According to DFT-r2SCAN, the cubic ZrCu₄Cd(100) surface [F4̄3m] has a surface energy per unit area of 1.91 J/m^2.
According to r2SCAN+rVV10, tetragonal BaZnSbF [P4/nmm] has a shear elastic modulus of 21 GPa and an elastic modulus of 55 GPa.
At the DFT-r2SCAN level, tetragonal ZrTaSi₂AsS [P4/nmm] shows a total magnetic moment per atom of 0.00 μB/atom.
According to DFT-HSE06, rhombohedral Pb₂₆BeS₂₇ [R3m] has a calculated bandgap energy of 0.98 eV.
According to DFT-r2SCAN, monoclinic Ca₄SnAs₄ [P2₁] has a total magnetic moment per atom of 0.00 μB/atom.
At the r2SCAN+rVV10 level, orthorhombic BiScO₄ [Cmmm] shows a calculated bandgap energy of 0.73 eV.
At the DFT-PBEsol level, monoclinic Au₂SiSe₃ [Cc] shows a shear elastic modulus of 17 GPa and an elastic modulus of 42 GPa.
At the DFT-r2SCAN level, tetragonal Sc₄RuPd₃ [P4/mmm] shows an atomic volume of 17.4 Å³/atom.
According to DFT-r2SCAN, the orthorhombic CuAl₃PN₅(051) surface [C222₁] has a surface energy per unit area of 2.52 J/m^2.
At the r2SCAN+rVV10 level, the (10-11) surface of NaCdAs7O18 [R3m] shows a surface energy per unit area of 0.97 J/m^2.
At the DFT-HSE06 level, α-quartz GeO₂ [P3₁21] shows a total magnetic moment per atom of 0.00 μB/atom.
At the r2SCAN+rVV10 level, triclinic LiAcMo₆Se₆S₂ [P1] shows a calculated bandgap energy of 1.08 eV.
According to DFT-r2SCAN, the tetragonal RhMo₂O₆(111) surface [P4₂/mnm] has a surface energy per unit area of 1.26 J/m^2.
According to DFT-r2SCAN, the triclinic Sr₇Sn₂₃Sb₂O₃₂(21̄0) surface [P1] has a surface energy per unit area of 0.41 J/m^2.
According to DFT-HSE06, cubic Mn(NO₃)₂ [Pa3̄] has a calculated direct band gap of 4.32 eV.
According to DFT-r2SCAN, Mn9Ga8S20 [P3m1] has a bulk modulus of 22 GPa.